Simulation summary

We ran SevenNet-l3i5 (machine-learned potential) on RuCuAl4 (R-3m) and found that its VRH shear modulus G is 22.29 GPa, its Young's modulus (Voigt–Reuss–Hill average) is 61.93 GPa, its stiffness matrix element C11 is 121.6 GPa, its stiffness matrix element C12 is 76.02 GPa, its stiffness matrix element C13 is 74.83 GPa and its stiffness matrix element C33 is 145.3 GPa.

We ran rev-vdW-DF2 on Zr replacing Sn in a sheet of SnSe2 (tin selenide) (1 in 12) and found that its substitution energy is -2.63 eV.

When ordered Na0.5Li0.5H (P4/mmm, tetragonal) is calculated with HSE06, the calculated bandgap energy is 4.76 eV.

When Ga2Al2NAs3 (Cm, monoclinic) is calculated with MACE-MPA-0 (machine-learned potential), the average volume per atom is 19.7 Å³/atom.